DFT results

interstitial O near the interface of amorphous HfO2 on amorphous InGaZn4O7, 4.3 Å into the amorphous HfO2 from interface 1, bonded to 2 Hf + 1 O at charge +2, bonded to 3 Hf at charge -2 by HISS (remark: one site in one model; the glass itself may hold the carrier; not converged with the cell's size; the same calculation in HSE06 missed its lab check) => thermodynamic transition level ε(0/-2) relative to the valence band maximum of amorphous InGaZn₄O₇ 2.55 eV
an O vacancy with added 2 F near the interface of amorphous Al2O3 on amorphous InGaZn4O7, 0.2 Å into the amorphous Al2O3 from interface 1 by HISS (remark: one site in one model; a metastable level in HSE06; the same calculation in HSE06 missed its lab check) => thermodynamic transition level ε(+2/+1) relative to the valence band maximum of amorphous InGaZn₄O₇ 1.13 eV, thermodynamic transition level ε(+1/0) relative to the valence band maximum of amorphous InGaZn₄O₇ 1.06 eV